Sn2SiGeO8 (Immm) by GGA-PBEsol → average electron effective mass 0.19 m₀
TiCu2, (001) surface slab, about 9 Å thick (on the ordered crystal's own axes), with Ru for the outermost Cu by optB88-vdW → workfunction 4.29 eV
Co, (110) surface slab, about 8 Å thick, with Ir for the outermost Co by r2SCAN meta-GGA → magnetic moment per atom 1.47 μ_B/atom
Si3C (#156), (11-20)-oriented surface, 6.8 Å film by GGA-PBE → conduction band minimum below the vacuum level 4.50 eV
InI (#63), (001)-oriented surface, 9.4 Å film by GGA-PBE → specific surface energy 0.11 J/m^2
Mo2S3Te (P3m1), neutral S vacancy (site 3 of 3), 24-atom cell, from the pure elements by r2SCAN+D3(BJ) → formation enthalpy 3.50 eV
HfMoN2 (#187), (11-20)-oriented surface, 7.2 Å film by PET-OMAD-S (machine-learned potential) → specific surface energy 1.31 J/m^2
InGaS2 (#160), free-standing 2D crystal, 3 layers by r2SCAN+D3(BJ) → cleavage energy Ecl 0.29 J/m^2